Q: What does r2SCAN give for SnY6Se3S2 (C2/m)?
A: The bulk modulus is 78 GPa.

Q: What does r²SCAN+rVV10 give for AlNa3Se3 (P21/c)?
A: The bulk modulus is 26 GPa.

Task: estimate the r2SCAN result for AlNbIr2 (P4/mmm).
Answer: bulk modulus 266 GPa

Task: estimate the r2SCAN result for Zr4MgO9 (C2/m).
Answer: bulk modulus 171 GPa

Q: What does r2SCAN give for AgRu4Zr5 (P4/mmm)?
A: The bulk modulus is 168 GPa.

Q: What does r2SCAN give for Ga5Cu3Y2 (P-4m2)?
A: The bulk modulus is 98 GPa.

Q: What does r2SCAN give for PtRhCo6 (P-6m2)?
A: The bulk modulus is 229 GPa.

Q: What does r2SCAN give for BiAu6Ag (P4/mmm)?
A: The bulk modulus is 121 GPa.

Q: What does r2SCAN give for InGa2AlO6 (C2/c)?
A: The bulk modulus is 182 GPa.

Task: estimate the r2SCAN result for Pt4Tm3 (R-3).
Answer: bulk modulus 133 GPa

Q: What does r2SCAN give for In5PtSr (P4/mmm)?
A: The bulk modulus is 58 GPa.

Task: estimate the r2SCAN result for CoCr2B2 (P4/mbm).
Answer: bulk modulus 255 GPa